Calculated properties

* Ni2B (dinickel boride) (No. 140), monocrystalline with (100) top facet, current flow along [001], zero surface specularity: r2SCAN + a Boltzmann size-effect model (remark: not checked against measurements; its bulk resistivity comes from a calculation that missed its lab check) square-wire resistivity at 295 K and 5 nm linewidth 15.2 μΩ-cm, square-wire resistivity at 295 K and 10 nm linewidth 10.7 μΩ-cm, square-wire resistivity at 295 K and 20 nm linewidth 8.41 μΩ-cm
* CrB-type tantalum monoboride, monocrystalline with (010) top facet, current flow in the plane of that facet and normal to [001], zero surface specularity: r2SCAN + a Boltzmann size-effect model (remark: not checked against measurements; its bulk resistivity comes from a calculation that missed its lab check) square-wire resistivity at 295 K and 5 nm linewidth 59.9 μΩ-cm, square-wire resistivity at 295 K and 10 nm linewidth 35.6 μΩ-cm, square-wire resistivity at 295 K and 20 nm linewidth 23.3 μΩ-cm
* AlMgSi (No. 62), monocrystalline with (001) top facet, current flow in the plane of that facet and normal to [010], zero surface specularity: r2SCAN + a Boltzmann size-effect model (remark: not checked against measurements; its bulk resistivity comes from a calculation that missed its lab check) square-wire resistivity at 295 K and 5 nm linewidth 139 μΩ-cm, square-wire resistivity at 295 K and 10 nm linewidth 87.6 μΩ-cm, square-wire resistivity at 295 K and 20 nm linewidth 61.3 μΩ-cm
* Li5N3Ni3 (No. 189), monocrystalline with (10-10) top facet, current flow in the plane of that facet and normal to [0001], zero surface specularity: r2SCAN + a Boltzmann size-effect model (remark: not checked against measurements; its bulk resistivity comes from a calculation that missed its lab check) square-wire resistivity at 295 K and 5 nm linewidth 844 μΩ-cm, square-wire resistivity at 295 K and 10 nm linewidth 439 μΩ-cm, square-wire resistivity at 295 K and 20 nm linewidth 237 μΩ-cm